Calculated properties

GGA-PBEsol run on HfSiO4 (space group I41/amd, #141), (001) plane strained biaxially by +0.5% finished: calculated energy band gap = 5.42 eV [expt.: unstrained HfSiO4 (amorphous): band gap = 6.0 eV]
DFT-LDA run on zirconium tin sulfide (Zr4SnS10) (space group C2/m, #12) (remark: doubtful: it includes the strain energy of another functional's geometry) finished: formation energy = -1.50 eV atom⁻¹
SevenNet-l3i5 (machine-learned potential) run on gold indium selenide (AuInSe2) (space group R-3m, #166) finished: formation energy = -0.17 eV atom⁻¹
SevenNet-0 (machine-learned potential) run on lanthanum scandium oxide (LaSc2O4) (space group Cmcm, #63) finished: shear modulus (VRH average) = 54.29 GPa, Hill Young's modulus E_H = 144.3 GPa, isotropic Poisson ratio (VRH) = 0.329, longitudinal sound velocity v_l (polycrystalline) = 6.298 km s⁻¹, transverse elastic wave velocity in the polycrystal = 3.177 km s⁻¹, Θ_D (elastic) = 452.0 K